Calculated properties

Q: What does optB88-vdW//rev-vdW-DF2 give for Hf(NH$_{2}$)I* → Hf(NH)I* + H* on Hf/N-terminated HfN(100) (remark: this method puts whole depositions too far uphill; the program warned about an electronic state)?
A: The ΔE$_{rxn}$ (species adsorbed separately) is -0.46 eV.

Task: estimate the r²SCAN-D4//ωB97X-D3(BJ) result for gaseous Ru(OH) (name: hydroxoruthenium) (remark: not checked against measurements).
Answer: vertical IE 7.71 eV and adiabatic ionization energy 7.63 eV

Q: What does r²SCAN+rVV10//rev-vdW-DF2 give for an adlayer of MeCp on Si-terminated ZrSi2(021) (axes c < a < b) (0.92 nm² of surface per periodic cell) (remark: not checked against measurements)?
A: The E$_{f}$ per adsorbate at 1.1 nm⁻² (average, referenced to CH$_{4}$(g) and H$_{2}$(g)) is 6.14 eV, the E$_{f}$ per adsorbate at 2.2 nm⁻² (average, referenced to CH$_{4}$(g) and H$_{2}$(g)) is 6.34 eV, the E$_{f}$ per adsorbate at 3.3 nm⁻² (average, referenced to CH$_{4}$(g) and H$_{2}$(g)) is 6.64 eV, the E$_{f}$ per adsorbate at 4.4 nm⁻² (average, referenced to CH$_{4}$(g) and H$_{2}$(g)) is 6.89 eV and the E$_{f}$ per adsorbate at 5.5 nm⁻² (average, referenced to CH$_{4}$(g) and H$_{2}$(g)) is 7.31 eV.

Task: estimate the optB88-vdW//rev-vdW-DF2 result for NHNH* → NHN* + H* on N/Ti-terminated TiN(100) (remark: not checked against measurements).
Answer: ΔE$_{rxn}$ (species adsorbed separately) 0.84 eV

Task: estimate the PBEsol (partly with r²SCAN force constants) + T-matrix and Boltzmann transport result for a phosphorus dopant on a nitrogen site (PN) in w-InN (uncharged defects, mean over crystal directions) (remark: the same calculation in r2SCAN missed its lab check; the host's gap nearly or wholly closes in this functional).
Answer: κ$_{L}$ at room temperature with 1 × 10¹⁷ defects/cm³ 112 W m-1 K-1, k$_{L}$ (300 K, defect conc. 1e18 cm⁻³) 111 W m-1 K-1, κ$_{ph}$ (T = 300 K, n$_{def}$ = 1 × 10¹⁹ cm⁻³) 101 W m-1 K-1, lattice contribution to the thermal conductivity at room temperature with 1 × 10²⁰ defects per cm³ 65.0 W m-1 K-1 and κ$_{L}$ at room temperature with 1 × 10²¹ defects/cm³ 27.4 W m-1 K-1

Task: estimate the ωB97M-V//r²SCAN+rVV10 result for the etch step *AlCl + HCl(g) → *AlCl-Cl + H (on 1 O) (HCl splitting its H-Cl bond; once the site has reacted with 1 HCl) on bare α-Al2O3(0001) (1.37 nm² cell) (remark: not checked against measurements).
Answer: E$_{ads}$ of the reactant prior to reaction (more negative = stronger binding) -0.80 eV and reaction energy from the separated reactants to the product -0.24 eV

Q: What does RPBE give for a C dangling bond (three Si back bonds) near the interface of SiO$_{2}$ with the polar faces of 4H-SiC (0.8 Å into the 4H-SiC from interface 2, the C face, (000-1), of 4H-SiC against SiO2, total charge 0, reaction: C-F + H2O → C-OH + HF) (remark: one path at one site in one model; an end point may not be fully relaxed; not checked against measurements)?
A: The TS energy vs. isolated neutral passivated site + H$_{2}$O(g) is 4.46 eV and the ΔE of the final state (reference: passivated site alone at q = 0 and free H$_{2}$O) is 0.29 eV.

Q: What does a collision-limit estimate on ωB97M(2)//PBE0-D3(BJ) give for the gas-phase reaction Ge(OEt)4 → Ge(OEt)3 + OEt (remark: not checked against measurements)?
A: The upper bound on log10(k∞/s⁻¹) at 200 °C is -21.7, the upper bound on log10(k∞/s⁻¹) at 300 °C is -14.2 and the upper bound on log10(k∞/s⁻¹) at 400 °C is -8.9.

Q: What does dielectric-dependent range-separated hybrid r²SCAN give for single Ni adatom on a freestanding 1T-SnSe$_{2}$ monolayer (remark: the defect holds the carrier little better than the perfect sheet does; such values missed their lab check)?
A: The ε(+/2+) − E$_{v}$ is -0.21 eV, the E$_{c}$ − ε(+/2+) is 2.58 eV and the charge-state transition energy E(+2/+1) on the absolute vacuum scale is -7.26 eV.

Q: What does PBE0-D3(BJ)//ωB97X-D3(BJ) give for the gas-phase dissociation guan → CH3CHNC(N(CH3)2)NCH(CH3)2 + CH3 (parent molecule: the neutral radical of the N,N'-diisopropyl-2-dimethylamidoguanidinato ligand) (remark: not checked against measurements)?
A: The bond dissociation energy D_0 is 1.00 eV.

Q: What does a mean-field microkinetic model on optB88-vdW//rev-vdW-DF2 (worse than guessing on published processes) give for the Co(acac)2/Al(C$_{2}$H$_{5}$)$_{3}$ thermal ALD process for CoAl on Al/Co-terminated CoAl(110) (doses: 10 Pa for 2 s then 100 Pa for 10 s, with 5 s purges, acac: acetylacetonate) (remark: this model missed its lab check; the model has no sink for the precursor's carbon, so any that stays limits growth; no growth of CoAl, with solid Al2O3 favoured; that may be false, as this functional puts deposition too far uphill)?
A: The net Al GPC at 100 °C is 0.00 atoms/nm² and the net Co GPC at 100 °C is 0.00 atoms/nm².

Task: estimate the rev-vdW-DF2 result for the reaction NH3* → NH2* + H* on Ir(111) precovered with 1.9 acac per nm² (1.61 nm² cell, acac: acetylacetonate) (remark: this method missed its lab check on clean surfaces' barriers; any barrier to entering the layer is left out).
Answer: energy of the activated complex relative to the reactant in the gas phase -0.06 eV